First-principles data

[r2SCAN meta-GGA] am-InGaZnO4, O atom (bonded to 1 Ga and 2 Zn at 1.84 to 1.92 Å), defect-free, melt-quenched sample 3 (remark: such values missed their lab check; a learned potential made the glass): nuclear quadrupole coupling constant C_Q of ¹⁷O = 5.53 MHz, asymmetry ηQ of the quadrupole coupling tensor = 0.59
[HSE06 on r2SCAN geometries] amorphous In-Ga-Zn oxide (In:Ga:Zn = 2:1:1), O atom (bonded to 4 In at 2.07 to 2.39 Å), defect-free, quenched sample 2 (remark: such values missed their lab check; a learned potential made the glass): nuclear quadrupole coupling constant C_Q of ¹⁷O = -4.48 MHz
[LAK on r2SCAN geometries] amorphous indium gallium zinc oxide with an atomic ratio of In:Ga:Zn = 4:2:3, O atom (bonded to 1 In and 2 Ga; 3.36 Å from the defect) at interstitial H (charge +1; as a hydroxyl; nearest metals Zn at 2.5 Å, In at 2.6 Å, In at 2.9 Å, In at 3.1 Å and Ga at 3.2 Å) (remark: such values missed their lab check; a learned potential made the glass): nuclear quadrupole coupling constant C_Q of ¹⁷O = 5.06 MHz
[LAK on r2SCAN geometries] non-crystalline In-Zn oxide of metal composition In:Zn = 2:1, O atom (bonded to 1 In and 3 Zn; 3.87 Å from the defect) at interstitial H (charge -1; as a hydroxyl; nearest metals Zn at 2.5 Å, Zn at 2.6 Å, In at 2.6 Å, In at 2.6 Å and In at 2.8 Å) (remark: such values missed their lab check; a learned potential made the glass; it may ionize in a larger cell; metals trap two of the electrons, and in HSE06 such forms are almost never as stable as charge +1; includes a lasting rearrangement of the glass): nuclear quadrupole coupling constant C_Q of ¹⁷O = -2.88 MHz
[LAK on r2SCAN geometries] amorphous indium gallium zinc oxide with an atomic ratio of In:Ga:Zn = 1:1:2, O atom (bonded to 2 In, 1 Ga and 1 Zn; 2.84 Å from the defect) at an O vacancy (charge +2; the missing O was bonded to 1 In, 1 Ga and 2 Zn; nearest metals Zn at 2.4 Å, In at 2.5 Å, Zn at 2.7 Å, Zn at 2.9 Å and Ga at 3.0 Å) (remark: such values missed their lab check; a learned potential made the glass; includes a lasting rearrangement of the glass; the sign means little, as η is near 1): nuclear quadrupole coupling constant C_Q of ¹⁷O = -2.48 MHz
[LAK on r2SCAN geometries] amorphous indium gallium zinc oxide with an atomic ratio of In:Ga:Zn = 1:3:2, O atom (bonded to 2 In, 1 Ga and 1 Zn; 3.76 Å from the defect) at interstitial H (charge -1; as a hydroxyl; nearest metals Zn at 2.4 Å, In at 2.7 Å, In at 2.8 Å, Ga at 2.8 Å and Ga at 3.0 Å) (remark: such values missed their lab check; a learned potential made the glass; it may ionize in a larger cell; metals trap two of the electrons, and in HSE06 such forms are almost never as stable as charge +1; the sign means little, as η is near 1): nuclear quadrupole coupling constant C_Q of ¹⁷O = -2.86 MHz
[LAK on r2SCAN geometries] amorphous indium gallium zinc oxide with an atomic ratio of In:Ga:Zn = 2:2:1, O atom (bonded to 1 In and 2 Zn at 1.90 to 2.09 Å), defect-free, melt-quenched sample 7 (remark: such values missed their lab check; a learned potential made the glass): nuclear quadrupole coupling constant C_Q of ¹⁷O = 4.86 MHz
[HSE06 on r2SCAN geometries] amorphous In-Zn oxide (In:Zn = 1:3), O atom (bonded to 1 In and 3 Zn; 2.71 Å from the defect) at an O vacancy holding one H (charge -1; as H on metal; the missing O was bonded to 1 In and 3 Zn; nearest metals Zn at 1.5 Å, Zn at 1.8 Å, In at 2.0 Å, Zn at 2.5 Å and Zn at 3.1 Å) (remark: such values missed their lab check; a learned potential made the glass; it may ionize in a larger cell; metals trap two of the electrons, and in HSE06 such forms are almost never as stable as charge +1): nuclear quadrupole coupling constant C_Q of ¹⁷O = 1.59 MHz
[HSE06 on r2SCAN geometries] am-Ga2O3, O atom (bonded to 4 Ga; 2.85 Å from the defect) at an O vacancy (charge 0; the missing O was bonded to 3 Ga; nearest metals Ga at 1.5 Å, Ga at 1.7 Å, Ga at 2.0 Å, Ga at 2.8 Å and Ga at 3.1 Å) (remark: such values missed their lab check; a learned potential made the glass): nuclear quadrupole coupling constant C_Q of ¹⁷O = 3.14 MHz
[LAK on r2SCAN geometries] non-crystalline Ga-Zn oxide of metal composition Ga:Zn = 1:2, O atom (bonded to 1 Ga and 2 Zn; to 1 Ga and 3 Zn without the defect; 3.19 Å from the defect) at an O vacancy holding two H (charge 0; as two H on metals; the missing O was bonded to 2 Ga and 1 Zn; nearest metals Ga at 1.8 Å, Zn at 2.0 Å, Zn at 2.5 Å, Zn at 2.6 Å and Zn at 3.5 Å) (remark: such values missed their lab check; a learned potential made the glass; includes a lasting rearrangement of the glass): nuclear quadrupole coupling constant C_Q of ¹⁷O = 3.48 MHz
[r2SCAN meta-GGA] amorphous In-Zn oxide (In:Zn = 1:2), O atom (bonded to 1 In and 3 Zn; to 2 In and 3 Zn without the defect; 2.69 Å from the defect) at interstitial H (charge -1; as H on metal; nearest metals Zn at 1.5 Å, In at 2.2 Å, Zn at 2.5 Å, In at 2.6 Å and Zn at 2.8 Å) (remark: such values missed their lab check; a learned potential made the glass; usually not the lowest form at this charge; includes a lasting rearrangement of the glass): nuclear quadrupole coupling constant C_Q of ¹⁷O = 3.65 MHz, asymmetry ηQ of the quadrupole coupling tensor = 0.84
[LAK on r2SCAN geometries] amorphous indium gallium zinc oxide with an atomic ratio of In:Ga:Zn = 1:2:1, O atom (bonded to 2 In and 1 Ga; 2.86 Å from the defect) at an O vacancy (charge +2; the missing O was bonded to 1 In, 1 Ga and 1 Zn; nearest metals Zn at 2.1 Å, Ga at 2.7 Å, In at 2.9 Å, Zn at 3.4 Å and Ga at 3.5 Å) (remark: such values missed their lab check; a learned potential made the glass; includes a lasting rearrangement of the glass): nuclear quadrupole coupling constant C_Q of ¹⁷O = 4.92 MHz